Calculated properties

Pt3TeS3Se2 (#8), iron incorporated on the platinum sublattice (Fe(Pt)) (next to 3 S, 1 Se and 2 Te), 1 of 9 replaced; SevenNet-0 (machine-learned potential) (remark: doubtful: it includes the strain energy of another functional's geometry); substitution energy 0.07 eV
GeI2 (R-3m); rVV10; bulk modulus 19 GPa
Sr2H3I (P-3m1), Te substituting for I, 1 in 4; PBE+D3 (remark: doubtful: it includes the strain energy of another functional's geometry); substitution energy 1.75 eV
ZnFeTe2 (P-3m1), (11-20) surface, 6.3 Å film; PET-OMat-S (machine-learned potential); surface energy 0.38 J/m²
ZnCdSi2O6 (#146), neutral antisite cadmium on the zinc sublattice (Cd(Zn)), 40-atom supercell, referenced to the pure elements; PBE (remark: doubtful: it includes the strain energy of another functional's geometry); formation energy 1.22 eV
SnGeSiN4 (#11); LDA; mean electron effective mass 0.30 electron masses
RuPtO4 (Cmmm), Cl substituting for O (next to 1 Pt and 2 Ru), 1 in 16; PBE (remark: doubtful: it includes the strain energy of another functional's geometry); substitution energy 2.40 eV
Na2TaNbO6 (R3), N substituting for O (site 1 of 2), 1 in 18; PBEsol (remark: doubtful: it includes the strain energy of another functional's geometry); substitution energy 5.09 eV
K, (111) slab, thickness ~12 Å, In replacing the outermost K atoms; PBE; mean distance to the nearest neighbour 3.917 Å; height between the outermost atoms 9.250 Å; distance from a replaced site to the nearest atom of the rest of the film 3.664 Å
NiCoSi4 (#166), neutral silicon monovacancy (V(Si)) (10-fold site), 24-atom supercell; vdW-DF-cx; density of states within about 0.4 eV of the Fermi level 0.299 states/eV per atom
MnMgGe(001) surface (#129), d_slab = 19.3 Å; PBEsol; surface energy 0.91 J/m²
SnSb2S2Te2, neutral antisite sulfur on the tellurium sublattice (S(Te)) (next to 3 Sb) in a sheet, -0.5% in-plane biaxial strain, 28-atom supercell; HSE06 (remark: doubtful); ionization potential 4.83 eV